Calculated properties

gaseous BCl(OEt), name: chloro(ethoxo)boron; G0W0@ωB97X-D3(BJ)//ωB97X-D3(BJ) (remark: not checked against measurements); BE of occupied level 1 (levels counted from the highest, degeneracies grouped) 8.5 eV; BE of occupied level 2 (levels counted from the highest, degeneracies grouped) 11.8 eV; BE of occupied level 3 (levels counted from the highest, degeneracies grouped) 12.0 eV; BE of occupied level 4 (levels counted from the highest, degeneracies grouped) 12.3 eV; BE of occupied level 5 (levels counted from the highest, degeneracies grouped) 12.8 eV; BE of occupied level 6 (levels counted from the highest, degeneracies grouped) 13.0 eV
gaseous HfCl2, name: hafnium dichloride; G0W0@ωB97X-D3(BJ)//ωB97X-D3(BJ) (remark: not checked against measurements); BE of occupied level 1 (levels counted from the highest, degeneracies grouped) 7.9 eV; BE of occupied level 2 (levels counted from the highest, degeneracies grouped) 12.2 eV; BE of occupied level 3 (levels counted from the highest, degeneracies grouped) 12.3 eV; BE of occupied level 4 (levels counted from the highest, degeneracies grouped) 12.6 eV; BE of occupied level 5 (levels counted from the highest, degeneracies grouped) 14.1 eV; BE of occupied level 6 (levels counted from the highest, degeneracies grouped) 24.4 eV
gaseous Mo(CO)4(CNMe), name: tetracarbonyl(methyl isocyanide)molybdenum; G0W0@ωB97X-D3(BJ)//ωB97X-D3(BJ) (remark: not checked against measurements); BE of occupied level 1 (levels counted from the highest, degeneracies grouped) 7.4 eV; BE of occupied level 2 (levels counted from the highest, degeneracies grouped) 7.5 eV; BE of occupied level 3 (levels counted from the highest, degeneracies grouped) 12.9 eV; BE of occupied level 4 (levels counted from the highest, degeneracies grouped) 13.0 eV; BE of occupied level 5 (levels counted from the highest, degeneracies grouped) 13.4 eV; BE of occupied level 6 (levels counted from the highest, degeneracies grouped) 13.8 eV
gaseous GeH2(OMe)2, name: dimethoxygermane; G0W0@ωB97X-D3(BJ)//ωB97X-D3(BJ); BE of occupied level 1 (levels counted from the highest, degeneracies grouped) 10.7 eV; BE of occupied level 2 (levels counted from the highest, degeneracies grouped) 11.2 eV; BE of occupied level 3 (levels counted from the highest, degeneracies grouped) 12.0 eV; BE of occupied level 4 (levels counted from the highest, degeneracies grouped) 12.8 eV; BE of occupied level 5 (levels counted from the highest, degeneracies grouped) 14.3 eV; BE of occupied level 6 (levels counted from the highest, degeneracies grouped) 15.3 eV
gaseous MgI(NH2), name: amidoiodomagnesium; G0W0@ωB97X-D3(BJ)//ωB97X-D3(BJ); BE of occupied level 1 (levels counted from the highest, degeneracies grouped) 9.2 eV
gaseous SiH2(py), name: dihydrido(pyridine)silicon; G0W0@ωB97X-D3(BJ)//ωB97X-D3(BJ); BE of occupied level 1 (levels counted from the highest, degeneracies grouped) 7.0 eV; BE of occupied level 2 (levels counted from the highest, degeneracies grouped) 10.5 eV; BE of occupied level 3 (levels counted from the highest, degeneracies grouped) 10.6 eV; BE of occupied level 4 (levels counted from the highest, degeneracies grouped) 11.6 eV; BE of occupied level 5 (levels counted from the highest, degeneracies grouped) 12.2 eV; BE of occupied level 6 (levels counted from the highest, degeneracies grouped) 14.0 eV
gaseous CF2Cl2, name: dichlorodifluoromethane; G0W0@ωB97X-D3(BJ)//ωB97X-D3(BJ); BE of occupied level 1 (levels counted from the highest, degeneracies grouped) 12.3 eV; BE of occupied level 2 (levels counted from the highest, degeneracies grouped) 12.7 eV; BE of occupied level 3 (levels counted from the highest, degeneracies grouped) 13.2 eV; BE of occupied level 4 (levels counted from the highest, degeneracies grouped) 13.6 eV; BE of occupied level 5 (levels counted from the highest, degeneracies grouped) 14.4 eV; BE of occupied level 6 (levels counted from the highest, degeneracies grouped) 16.2 eV
gaseous Se(OH), name: hydroxoselenium; G0W0@ωB97X-D3(BJ)//ωB97X-D3(BJ) (remark: not checked against measurements); BE of occupied level 1 (levels counted from the highest, degeneracies grouped) 9.2 eV; BE of occupied level 2 (levels counted from the highest, degeneracies grouped) 9.6 eV; BE of occupied level 3 (levels counted from the highest, degeneracies grouped) 10.0 eV; BE of occupied level 4 (levels counted from the highest, degeneracies grouped) 13.0 eV; BE of occupied level 5 (levels counted from the highest, degeneracies grouped) 14.1 eV; BE of occupied level 6 (levels counted from the highest, degeneracies grouped) 14.3 eV
gaseous Ga(OMe), name: methoxogallium; G0W0@ωB97X-D3(BJ)//ωB97X-D3(BJ); BE of occupied level 1 (levels counted from the highest, degeneracies grouped) 9.4 eV
gaseous SbH2(SH), name: dihydrido(sulfanyl)antimony; G0W0@ωB97X-D3(BJ)//ωB97X-D3(BJ); BE of occupied level 1 (levels counted from the highest, degeneracies grouped) 9.7 eV
gaseous BH2(OH2), name: aquadihydridoboron; G0W0@ωB97X-D3(BJ)//ωB97X-D3(BJ) (remark: not checked against measurements); BE of occupied level 1 (levels counted from the highest, degeneracies grouped) 6.7 eV; BE of occupied level 2 (levels counted from the highest, degeneracies grouped) 11.9 eV; BE of occupied level 3 (levels counted from the highest, degeneracies grouped) 12.2 eV; BE of occupied level 4 (levels counted from the highest, degeneracies grouped) 13.9 eV; BE of occupied level 5 (levels counted from the highest, degeneracies grouped) 14.4 eV; BE of occupied level 6 (levels counted from the highest, degeneracies grouped) 16.0 eV
gaseous SnMe3Cl, name: chlorotrimethyltin; G0W0@ωB97X-D3(BJ)//ωB97X-D3(BJ); BE of occupied level 1 (levels counted from the highest, degeneracies grouped) 10.4 eV